Q: What does CCSD(T)//ωB97X-D3(BJ) give for the gas-phase dissociative electron attachment e⁻ + GaCpCl2 → GaCl2⁻ + Cp (remark: not checked against measurements)?
A: The Eth (thermochemical, 0 K) is -0.37 eV.

Q: What does ωB97M-V//ωB97X-D3(BJ) give for the gas-phase dissociative electron attachment e⁻ + WCl5(NMe3) → WCl4(NMe3) + Cl⁻ (remark: not checked against measurements)?
A: The Eth (thermochemical, 0 K) is -1.22 eV.

Q: What does r2SCAN-D4//ωB97X-D3(BJ) give for the gas-phase dissociative ionization e⁻ + CoCp(chd) → CoCp⁺ + chd + 2 e⁻ (chd: 1,3-cyclohexadiene) (remark: not checked against measurements; the double hybrid and the other functionals disagree)?
A: The Eth (thermochemical, 0 K) is 9.94 eV.

Task: estimate the CCSD(T)//ωB97X-D3(BJ) result for the gas-phase dissociative ionization e⁻ + ZnMePh → ZnPh⁺ + CH3 + 2 e⁻ (remark: not checked against measurements).
Answer: Eth (thermochemical, 0 K) 10.33 eV

Task: estimate the r2SCAN-D4//ωB97X-D3(BJ) result for the gas-phase dissociative ionization e⁻ + NbF4(OtBu) → NbF3(OtBu)⁺ + F + 2 e⁻ (remark: not checked against measurements).
Answer: Eth (thermochemical, 0 K) 12.14 eV

Task: estimate the ωB97M-V//ωB97X-D3(BJ) result for the gas-phase ion-pair formation e⁻ + MoCl3(NCMe)2 → MoCl3(NCMe)⁻ (rearranged) + MeCN⁺ + e⁻ (NCMe: acetonitrile) (remark: not checked against measurements).
Answer: Eth (thermochemical, 0 K) 10.44 eV

Q: What does CCSD(T)//ωB97X-D3(BJ) give for the gas-phase dissociative electron attachment e⁻ + ZrCp(NH2)2 → Zr(NH2)2⁻ + Cp (remark: not checked against measurements)?
A: The Eth (thermochemical, 0 K) is 4.07 eV.

Q: What does r2SCAN-D4//ωB97X-D3(BJ) give for the gas-phase ion-pair formation e⁻ + ScH(NEtMe)2 → Sc(NEtMe)2⁺ (rearranged) + H⁻ + e⁻ (remark: not checked against measurements)?
A: The Eth (thermochemical, 0 K) is 7.17 eV.

Task: estimate the CCSD(T)//ωB97X-D3(BJ) result for the gas-phase dissociative ionization e⁻ + BMe3(thf) → BMe2(thf) + CH3⁺ + 2 e⁻ (thf: tetrahydrofuran) (remark: not checked against measurements).
Answer: Eth (thermochemical, 0 K) 14.04 eV

Task: estimate the r2SCAN-D4//ωB97X-D3(BJ) result for the gas-phase dissociative ionization e⁻ + Zr(NHtBu)(OMe)3 → Zr(NHtBu)(OMe)2⁺ (rearranged) + OCH3 + 2 e⁻ (remark: not checked against measurements).
Answer: Eth (thermochemical, 0 K) 10.15 eV

Q: What does r2SCAN-D4//ωB97X-D3(BJ) give for Cl⁻ production by DEA to gas-phase AsCl2(NiPr2) with AsCl(NiPr2) as the neutral fragment (remark: not checked against measurements)?
A: The Eth (thermochemical, 0 K) is -0.26 eV.

Q: What does CCSD(T)//ωB97X-D3(BJ) give for the gas-phase ion-pair formation e⁻ + FeCp(CO) → FeCp⁻ + CO⁺ + e⁻ (remark: not checked against measurements; some of this molecule's thresholds have a large triples correction)?
A: The Eth (thermochemical, 0 K) is 14.99 eV.

Q: What does r2SCAN-D4//ωB97X-D3(BJ) give for dissociative electron attachment to gas-phase WOCl4(THF) yielding Cl⁻ and WOCl3(THF) (thf: tetrahydrofuran) (remark: not checked against measurements)?
A: The Eth (thermochemical, 0 K) is -0.75 eV.

Task: estimate the PBE0-D3(BJ)//ωB97X-D3(BJ) result for the gas-phase dissociative ionization e⁻ + Pt(CO)2(NMe3) → Pt(CO)2 + NMe3⁺ + 2 e⁻ (remark: not checked against measurements).
Answer: Eth (thermochemical, 0 K) 8.21 eV

Q: What does r2SCAN-D4//ωB97X-D3(BJ) give for the gas-phase dissociative electron attachment e⁻ + YPhCl2 → YPhCl⁻ (rearranged) + Cl (remark: not checked against measurements)?
A: The Eth (thermochemical, 0 K) is 4.44 eV.

Task: estimate the r2SCAN-D4//ωB97X-D3(BJ) result for the gas-phase dissociative electron attachment e⁻ + ScCl2(NHtBu) → ScCl2 + NHtBu⁻ (remark: not checked against measurements).
Answer: Eth (thermochemical, 0 K) 3.49 eV

Q: What does CCSD(T)//ωB97X-D3(BJ) give for the gas-phase dissociative ionization e⁻ + BH(iPr)2 → BH(iPr)⁺ (rearranged) + iPr + 2 e⁻ (remark: not checked against measurements)?
A: The Eth (thermochemical, 0 K) is 10.84 eV.

Q: What does B2GP-PLYP-D3(BJ)//ωB97X-D3(BJ) give for the gas-phase dissociative electron attachment e⁻ + BMe2(dmp) → BMe2⁻ + dmp (dmp: 3-dimethylaminopropyl) (remark: not checked against measurements)?
A: The Eth (thermochemical, 0 K) is 4.86 eV.

Q: What does r2SCAN-D4//ωB97X-D3(BJ) give for the gas-phase dissociative ionization e⁻ + WF6(thf) → WF5(thf) + F⁺ + 2 e⁻ (thf: tetrahydrofuran) (remark: not checked against measurements)?
A: The Eth (thermochemical, 0 K) is 21.70 eV.

Q: What does CCSD(T)//ωB97X-D3(BJ) give for the gas-phase dissociative electron attachment e⁻ + MgCp(iPr) → MgCp⁻ + iPr (remark: not checked against measurements)?
A: The Eth (thermochemical, 0 K) is 1.32 eV.

Q: What does ωB97M-V//ωB97X-D3(BJ) give for the gas-phase dissociative ionization e⁻ + V(NtBu)F3 → VF3⁺ + NtBu + 2 e⁻ (remark: not checked against measurements; the double hybrid and the other functionals disagree)?
A: The Eth (thermochemical, 0 K) is 13.56 eV.

Q: What does ωB97M-V//ωB97X-D3(BJ) give for the gas-phase dissociative electron attachment e⁻ + TaCl3(OiPr)2 → TaCl2(OiPr)2⁻ + Cl (remark: not checked against measurements)?
A: The Eth (thermochemical, 0 K) is 2.84 eV.

Task: estimate the CCSD(T)//ωB97X-D3(BJ) result for the gas-phase ion-pair formation e⁻ + SbCl2(OSiMe3) → SbCl(OSiMe3)⁺ + Cl⁻ + e⁻ (remark: not checked against measurements).
Answer: Eth (thermochemical, 0 K) 7.42 eV

Task: estimate the ωB97M-V//ωB97X-D3(BJ) result for the gas-phase ion-pair formation e⁻ + Hf(OMe)4(PMe3) → Hf(OMe)3(PMe3)⁺ + OCH3⁻ + e⁻ (remark: not checked against measurements).
Answer: Eth (thermochemical, 0 K) 7.45 eV